Compound	Symmetry	System	Functional	Remark	Result	observed
thortveitite-type Ca2As2O7	C2/m, No. 12	substitutional Se on the O site (site 1 of 3), 1/21 substitution	hybrid DFT (HSE06)	doubtful: the cell's symmetry or starting geometry may have kept it from a lower structure	calculated largest energy gap near the Fermi level 3.200 eV; calculated E_LUMO − E_HOMO 3.200 eV	-
ZrTi4Mn	C2/m, No. 12	-	r2SCAN+rVV10	-	formation energy from the elements -0.02 eV/atom	-
Ca3YHf2As6	C2/m	(010) surface, 17.8 Å film	MS0	doubtful: it includes the strain energy of another functional's geometry	γ_surf 1.07 J/m2	-
KLiPdCl6	P312, No. 149	neutral interstitial Ar atom, cell size N_atoms = 27	PBE0	-	calculated largest energy gap near the Fermi level 3.457 eV; calculated E_LUMO − E_HOMO 3.457 eV	-
BaMg2MnSe4	P21/m, No. 11	neutral missing Se atom (next to 4 Mg), 32-atom supercell, referenced to the pure elements	hybrid DFT (HSE06)	doubtful: it includes the strain energy of another functional's geometry	formation enthalpy 4.72 eV	-
NaCl-type YSb	-	(001) facet, 18.4 Å slab	DFT (r2SCAN)	-	density of electronic states g(E) within roughly 0.2 eV on either side of the Fermi level 0.078 states/eV per atom	-
Rh2Ag3AuZn6	I4mm, No. 107	-	PET-OMAD-S (machine-learned potential)	-	bulk modulus B 127 GPa	-
MgCdSSe	Cm, No. 8	(010) facet, 6.3 Å slab	hybrid DFT (HSE06)	-	mean nearest-neighbour distance 2.463 Å; distance between the top and bottom atomic planes of the slab 4.633 Å; shortest interatomic contact 2.364 Å	-
Cs2NiH4	I4/mmm	(100) surface, 15.2 Å film	hybrid DFT (HSE06)	-	calculated electronic band gap 2.59 eV	-
cubic perovskite RbUO3	-	substitutional Tl on the Rb site, 1/7 substitution	hybrid DFT (HSE06)	doubtful	calculated largest energy gap near the Fermi level 3.340 eV	-
CaNbO3	Pnma, No. 62	(001) facet, 10.9 Å slab	r2SCAN+D3(BJ)	-	work function φ 2.81 eV	-
SrPbScBiO6	R3	-	hybrid DFT (HSE06)	-	volume per atom 14.0 A^3/atom	-
CrRh	Cmmm, No. 65	(100) facet, 11.4 Å slab	DFT-PBEsol	-	γ_surf 3.10 J/m2	-
Zr2Pt3PdSi4	P-4m2, No. 115	neutral Pd self-interstitial, cell size N_atoms = 40	DFT-PBEsol	-	density of electronic states g(E) within roughly 0.4 eV on either side of the Fermi level 0.426 states/eV per atom	-
Pd5Zn	P-62m	(10-10) surface, 4.1 Å film	DFT (r2SCAN)	-	mean nearest-neighbour distance 2.624 Å; distance between the top and bottom atomic planes of the slab 2.628 Å; shortest interatomic contact 2.560 Å	-
RuNi8	I4/mmm, No. 139	-	PET-OMat-S (machine-learned potential)	-	Voigt–Reuss–Hill shear modulus 92.83 GPa; Young's modulus (Voigt–Reuss–Hill average) 240.5 GPa; single-crystal elastic constant C11 350.7 GPa; single-crystal elastic constant C12 84.95 GPa; single-crystal elastic constant C13 157.4 GPa; single-crystal elastic constant C33 264.3 GPa	-
CsBr	P63/mmc	(11-20) surface, 12.4 Å film	hybrid DFT (HSE06)	-	γ_surf 0.16 J/m2	-
Fe4Pt2Pd3	C2/m, No. 12	-	DFT-PBEsol	-	volume per atom 13.5 A^3/atom	-
Co3AgAl4	Im-3m, No. 229	-	DFT (r2SCAN)	-	net magnetic moment μ 0.30 Bohr magnetons per atom	-
Hf4C2AsS	P-6m2, No. 187	(11-20) facet, 5.0 Å slab	hybrid DFT (HSE06)	-	density of electronic states g(E) within roughly 0.2 eV on either side of the Fermi level 0.320 states/eV per atom	-
CdHgAsBr	Pmma, No. 51	two-dimensional crystal, 2-layer slab	HISS+SOC	-	calculated electronic band gap 2.32 eV	-
Zr6FeCo5	Cmmm, No. 65	(010) facet, 6.7 Å slab	DFT (r2SCAN)	-	density of electronic states g(E) within roughly 0.2 eV on either side of the Fermi level 0.763 states/eV per atom; spin polarization around the Fermi energy -25.39 %; maximum spin magnetic moment on a single atom 1.681 Bohr magnetons	-
LuAlSi	Cmcm, No. 63	(100) facet, 7.9 Å slab	r2SCAN+SOC	doubtful: it includes the strain energy of another functional's geometry	γ_surf 1.44 J/m2	-
TiRuIrAl	-	(110) surface slab, thickness ≈ 11 Å, In substituted for the outermost Al	DFT (r2SCAN)	-	density of electronic states g(E) within roughly 0.2 eV on either side of the Fermi level 0.496 states/eV per atom	-
Ti2GaN	P63/mmc	-	DFT-PBEsol	-	density of electronic states g(E) within roughly 0.2 eV on either side of the Fermi level 0.410 states/eV per atom	-
CaAuInGa	C2/m	(100) surface, 10.4 Å film	SOGGA	doubtful	density of electronic states g(E) within roughly 0.2 eV on either side of the Fermi level 0.385 states/eV per atom	-
FeZn	P4/mmm, No. 123	-	hybrid DFT (HSE06)	-	density of electronic states g(E) within roughly 0.2 eV on either side of the Fermi level 0.331 states/eV per atom; spin polarization around the Fermi energy -34.02 %; maximum spin magnetic moment on a single atom 3.049 Bohr magnetons	-
lithium niobite (LiNbO2)	-	substitutional Pt on the Nb site, 1/8 substitution	hybrid DFT (HSE06)	doubtful: it includes the strain energy of another functional's geometry	substitution energy E_sub 6.82 eV	-
Pd4BiP	Cm, No. 8	-	DFT (r2SCAN)	doubtful: the cell and its end members may not have kept one structure	mixing energy relative to Pd2P and Pd2Bi in the Cmc21 structure 7.931 meV/atom	-
SrSnO3	Imma, No. 74	substitutional S on the O site (3-fold site), x_S = 16.7%	TPSS	-	calculated largest energy gap near the Fermi level 1.295 eV; calculated E_LUMO − E_HOMO 1.295 eV	undoped SrSnO3 (orthorhombic, Pnma): optical gap = 3.88 eV (powder, UV-Vis reflectance)
HfZr2Ti5N4	Pmm2, No. 25	substitutional P on the N site (next to 1 Hf and 5 Ti), 1/12 substitution	hybrid DFT (HSE06)	-	substitution energy E_sub 1.96 eV	-
Y2RuNiGa4	Amm2, No. 38	neutral interstitial H atom, cell size N_atoms = 32	DFT (r2SCAN)	-	density of electronic states g(E) within roughly 0.4 eV on either side of the Fermi level 0.534 states/eV per atom	-